Simulation summary

Within a mean-field microkinetic model on RPBE//rev-vdW-DF2 (worse than guessing on published processes), thermal ALD of TiSi2 on Si-terminated C49-TiSi2(021) (axes a < c < b) from Ti(N(CH3)2)2Cl2, then SiCl4, then H2 (doses: 10 Pa for 2 s then 100 Pa for 10 s then 100 Pa for 10 s, with 5 s purges) (remark: this model missed its lab check; growth from the precursor alone may be false; the model has no sink for the precursor's carbon, so any that stays limits growth; no growth of TiSi2; that may be false, as this functional puts deposition too far uphill) is found to have a net per-cycle Si growth at 100 °C of 0.00 atoms/nm², a net per-cycle Ti growth at 100 °C of 0.00 atoms/nm², a net per-cycle Si growth at 200 °C of 0.00 atoms/nm², a net per-cycle Ti growth at 200 °C of 0.00 atoms/nm², a net per-cycle Si growth at 300 °C of 0.00 atoms/nm² and a net per-cycle Ti growth at 300 °C of 0.00 atoms/nm².